Calculated properties

1. bare Si(001)-2×1, band of the scissor of PH2 bonded to Si (one mode per cell) at the reacting site after the step PH3(g) → PH2* + H* (at the two atoms of one dimer (bare Si and bare Si)), 2.4 nm² per periodic cell: r2SCAN+rVV10 (remark: not checked against measurements; this method's intensities are noisy on Si and Ge, and weak ones by twofold or more; the product may have lower forms) absolute IR intensity A per cell (E-field perpendicular to the surface) 0.9 km/mol
2. HfO₂(-111) (monoclinic, hydroxylated, terminal OH 2.3/nm², bridging OH 2.3/nm²), band of the O-H stretch of OH bonded to Hf (one mode per cell) at the reacting site before the step O-H* + MoO2Cl2 → O-MoO2Cl* + HCl, 1.3 nm² per periodic cell: r2SCAN+rVV10 (remark: not checked against measurements) absolute IR intensity A per cell (E-field perpendicular to the surface) 13 km/mol
3. fluorinated β-Ga2O3(010), with 2.9 terminal F and 8.7 bridging F per nm², band of the antisymmetric Ga-F stretch of F bonded to two Ga (mixed with the skeletal bend at Ga bonded to two F and three O; 4 modes per cell), 1.4 nm² per periodic cell: DFT-PBEsol (remark: not checked against measurements) absolute IR intensity A per cell (E-field perpendicular to the surface) 54 km/mol
4. H-terminated 4H-SiC(0001) (one H per surface Si atom), band of the antisymmetric Si-C stretch of CH3 bonded to Si (mixed with the rock of CH3 bonded to Si; 2 modes per cell) at the reacting site after the step Si-H* + SiMe3(NMe2) → Si-SiMe3* + HNMe2, 1.0 nm² per periodic cell: r2SCAN+rVV10 (remark: not checked against measurements; the product may have lower forms) absolute IR intensity A per cell (E-field perpendicular to the surface) 0.0 km/mol
5. (101)-oriented alpha-cristobalite SiO₂ with 4.9 Q3 Si-OH surface sites per nm², band of the O-H stretch of OH bonded to Hf and Si (one mode per cell) at the reacting site before the step Hf-O-H* + SiH3(NiPr2) → Hf-O-SiH3* + HNiPr2 (earlier: HfCl4 binds at O-H and loses Cl as HCl, then H2O replaces the grafted group's Cl with OH, releasing HCl (three times)), 1.6 nm² per periodic cell: DFT-PBEsol (remark: not checked against measurements; rough, from few k-points) per-cell infrared absorption intensity summed over x and y in the surface plane 170 km/mol
6. β-Si₃N₄(10-10) with NH₂ and NH coverages of 4.5 and 4.5 nm⁻², band of the bend of NH bonded to two Si (mixed with the antisymmetric Si-N stretch of NH bonded to two Si; 6 modes per cell), 1.3 nm² per periodic cell: r2SCAN+rVV10 (remark: not checked against measurements) absolute IR intensity A per cell (E-field perpendicular to the surface) 3.2 km/mol
7. hydroxylated α-Al₂O₃(0001) with a bridging OH density of 15.3 nm⁻², band of the O-H stretch of weakly hydrogen-bonded OH bonded to two Al (mixed with the O-H stretch of hydrogen-bonded OH bonded to two Al; one mode per cell) at the reacting site after the step O-H* + SiMe3Cl → O-SiMe3* + HCl, 1.4 nm² per periodic cell: HSE06-D3(BJ) (remark: not checked against measurements; the product may have lower forms) absolute IR intensity A per cell (E-field perpendicular to the surface) 73 km/mol
8. clean (0001) surface of ruthenium, band of the in-plane vibration of H bonded to three Ru (the lower in wavenumber of 2 such; one mode per cell) at the reacting site after the step N2H4 → NHNH2* + H* (N2H4 dissociates at a bond to H), 1.0 nm² per periodic cell: rev-vdW-DF2 (remark: not checked against measurements; the product may have lower forms) absolute IR intensity A per cell (E-field perpendicular to the surface) 0.0 km/mol
9. AlN(10-10) slab with a single H adsorbed on every top-layer N and a single NH₂ on every top-layer Al, band of the C-H stretch of CH2 bonded to C and N (the highest in wavenumber of 3 such; one mode per cell) at the reacting site after the step N-H* + Hf(NEtMe)4 → N-Hf(NEtMe)3* + HNEtMe, 0.9 nm² per periodic cell: DFT-PBEsol (remark: not checked against measurements; the product may have lower forms; rough, from few k-points) per-cell infrared absorption intensity summed over x and y in the surface plane 11 km/mol
10. clean (111) surface of copper, band of the antisymmetric C-H stretch of CH3 bonded to C (mixed with the antisymmetric C-H stretch of CH2 bonded to C and S; the lower in wavenumber of 2 such; one mode per cell) at the reacting site after the step EtSH → SEt* + H* (EtSH dissociates at a bond to H), 0.9 nm² per periodic cell: rev-vdW-DF2 (remark: not checked against measurements; the product may have lower forms) absolute IR intensity A per cell (E-field perpendicular to the surface) 5.0 km/mol
11. otherwise H-covered Ge(001)-2×1, with its top layer of Si, band of the bend of SiH bonded to two Ge (mixed with the bend of H bonded to two Si; the lower in wavenumber of 2 such; one mode per cell) at the reacting site after the step Cl* + H* → HCl(g) (with both atoms from the first of two neighbouring top atoms that aren't dimerised (SiH-Cl and SiH-H); each site atom also has an outer H), 2.6 nm² per periodic cell: DFT-PBEsol (remark: not checked against measurements; the product may have lower forms; rough, from few k-points) per-cell infrared absorption intensity summed over x and y in the surface plane 160 km/mol